DFT results

triclinic ordered Hf$_{0.875}$Ti$_{0.125}$O$_{2}$ (space group P1) was studied in a learned potential, quasi-harmonic to first order, on a structure that the potential relaxed and DFT didn't, where its average linear thermal expansion coefficient at room temperature (machine-learning potential) equals 8.2 ppm/K, its mean α$_{L}$ (ML potential, 300–1000 K) equals 9.5 ppm/K, its thermodynamic Grüneisen parameter at room temperature computed with a machine-learned interatomic potential equals 1.52 and its thermal pressure coefficient at room temperature from a machine-learning potential equals 4.29 MPa/K.